Within DFT-HSE06, neutral niobium on the zirconium site in ZrNb2N3 (space group P-6m2) (48 atoms per supercell) is found to have a D(E) averaged from about 0.4 eV below to about 0.4 eV above E_F of 0.236 states/eV per atom.
Within r2SCAN+rVV10, Sc3Pd4Ag (space group R-3m) is found to have a D(E) averaged from about 0.4 eV below to about 0.4 eV above E_F of 0.561 states/eV per atom.
A palladium dopant on a rhodium site in Ti2Rh (space group I4/mmm) (1/9 substitution) was studied in DFT-HSE06, where its D(E) averaged from about 0.4 eV below to about 0.4 eV above E_F equals 0.381 states/eV per atom.
Within DFT-PBEsol, Ti2HfCN2 (space group P-3m1) is found to have a D(E) averaged from about 0.4 eV below to about 0.4 eV above E_F of 0.329 states/eV per atom, an isotropic shear modulus μ (Hill approximation) of 192.1 GPa, a Young's modulus (Voigt–Reuss–Hill average) of 468.0 GPa, a C11 of 524.2 GPa, a C12 of 142.0 GPa and a C13 of 165.1 GPa.
Within DFT-PBEsol, CsRb3Ir2Cl2Br10 (space group Pmm2) is found to have a D(E) averaged from about 0.4 eV below to about 0.4 eV above E_F of 0.637 states/eV per atom, a spin polarization near E_F of -30.99 %, a maximum site-projected spin moment of 0.481 μB and a ΔE_mix vs. I4mm Cs2IrClBr5 and I4mm Rb2IrClBr5 of 0.491 meV atom⁻¹.
Pd substituting for Au (5-fold site) in La2Au3AgSi4 (space group P-4m2) (1 in 12) was studied in DFT-r2SCAN, where its D(E) averaged from about 0.4 eV below to about 0.4 eV above E_F equals 0.323 states/eV per atom.
Within DFT (LDA), delta3-MoN is found to have a D(E) averaged from about 0.4 eV below to about 0.4 eV above E_F of 0.391 states/eV per atom.
Within optB88-vdW, a neutral Sr interstitial in SrLaSi4 (space group I-4m2) (30-atom cell) is found to have a D(E) averaged from about 0.4 eV below to about 0.4 eV above E_F of 0.388 states/eV per atom.
Within HSE12s, Sc2Hf3NbN6 (space group C2/m) is found to have a D(E) averaged from about 0.4 eV below to about 0.4 eV above E_F of 0.210 states/eV per atom.
Within DFT-PBEsol, NiPt3Pd8Tl4 (space group I4/mmm) is found to have a D(E) averaged from about 0.4 eV below to about 0.4 eV above E_F of 0.924 states/eV per atom, a spin polarization near E_F of -6.21 %, a maximum site-projected spin moment of 0.228 μB and a ΔE_mix vs. P4/mmm PtPd2Tl and P4/mmm NiPd2Tl of 3.789 meV atom⁻¹.
Within DFT-HSE06, Au2Ag3Zn6 (space group C2/m) (remark: doubtful) is found to have a D(E) averaged from about 0.4 eV below to about 0.4 eV above E_F of 0.260 states/eV per atom.
Within DFT-PBEsol, Ca substituting for Sr in BaSrAl4 (space group F-43m) (1 in 4) is found to have a D(E) averaged from about 0.4 eV below to about 0.4 eV above E_F of 0.515 states/eV per atom.
Within DFT-PBEsol, Hf2ZrC3 (space group P-3m1) is found to have a D(E) averaged from about 0.4 eV below to about 0.4 eV above E_F of 0.153 states/eV per atom.
A neutral hydrogen interstitial in Ca8PdAu5 (space group I-4) (28 atoms per supercell) was studied in optB86b-vdW, where its D(E) averaged from about 0.4 eV below to about 0.4 eV above E_F equals 0.505 states/eV per atom.
Within MS2, an antimony dopant on a tin site (site 2 of 3) in Mg4Pd2Sn5 (space group P2/m) (1/15 substitution) (remark: doubtful) is found to have a D(E) averaged from about 0.4 eV below to about 0.4 eV above E_F of 0.403 states/eV per atom.
Within DFT-PBEsol, a neutral Ge interstitial in Ba2Pt6SnGe (space group C2/m) (30-atom cell) is found to have a D(E) averaged from about 0.4 eV below to about 0.4 eV above E_F of 0.411 states/eV per atom.